Simulation summary

Within MACE-MPA-0 (machine-learned potential), ordered LaZn$_{1.5}$Hg$_{2.5}$ in C2 (remark: without LO-TO splitting) is found to have a highest optical phonon frequency at Γ of 184 cm⁻¹.
CoMnV$_6$ in Pm$\bar{3}$ was studied in SevenNet-l3i5 (machine-learned potential) (remark: without LO-TO splitting), where its highest optical phonon frequency at Γ equals 312 cm⁻¹.
Na$_2$Sb$_2$Th in P$\bar{3}$m1 was studied in DFT (PBEsol) (remark: without LO-TO splitting), where its highest optical phonon frequency at Γ equals 176 cm⁻¹.
Al$_5$PtTi$_4$ in P4/mmm was studied in EAM (force field) (remark: doubtful: it relaxed to a cell whose proportions differ from the given one's by over 8%; without LO-TO splitting), where its highest optical phonon frequency at Γ equals 289 cm⁻¹.
GaPt$_2$ in P6$_3$/mmc was studied in DFT (PBEsol) (remark: without LO-TO splitting), where its highest optical phonon frequency at Γ equals 226 cm⁻¹.
C6H3F5O3Se in P-1 (at 0.5 GPa) was studied in r2SCAN+D3(BJ) (remark: without LO-TO splitting), where its highest optical phonon frequency at Γ equals 3398 cm⁻¹.
Within MACE-MPA-0 (machine-learned potential), Au$_6$Fe$_2$Li in C2/m (remark: without LO-TO splitting) is found to have a highest optical phonon frequency at Γ of 417 cm⁻¹.
Within DFT (PBEsol), Ba$_2$Lu$_2$O$_5$ in P4/mmm (remark: without LO-TO splitting) is found to have a highest optical phonon frequency at Γ of 723 cm⁻¹.
AlIr$_4$Mn$_2$Tl in P4/mmm was studied in DFT (PBEsol) (remark: not the ground state; without LO-TO splitting), where its highest optical phonon frequency at Γ equals 358 cm⁻¹.
Within DFT (PBEsol), Al7PSb6 in I-4m2 (remark: without LO-TO splitting) is found to have a highest optical phonon frequency at Γ of 371 cm⁻¹.
Within MACE-MPA-0 (machine-learned potential), Zr4CrCN4 in Imm2 (remark: without LO-TO splitting) is found to have a highest optical phonon frequency at Γ of 554 cm⁻¹.
Al$_2$HfN$_4$Zn in I$\bar{4}$2m was studied in DFT-LDA (remark: without LO-TO splitting), where its highest optical phonon frequency at Γ equals 762 cm⁻¹.
tetragonal KAgZn2F6 in #123 was studied in PET-MAD-S 1.6 (machine-learned potential) (remark: without LO-TO splitting), where its highest optical phonon frequency at Γ equals 497 cm⁻¹.
GaAl4BSb6 in P3m1 was studied in DFT (PBEsol) (remark: without LO-TO splitting), where its highest optical phonon frequency at Γ equals 551 cm⁻¹.
Cl$_4$InNa$_2$Tl in Imma was studied in PET-MAD-S 1.6 (machine-learned potential) (remark: without LO-TO splitting), where its highest optical phonon frequency at Γ equals 177 cm⁻¹.
HfO$_4$Pt in I4$_1$md was studied in DFT (PBEsol) (remark: without LO-TO splitting), where its highest optical phonon frequency at Γ equals 779 cm⁻¹.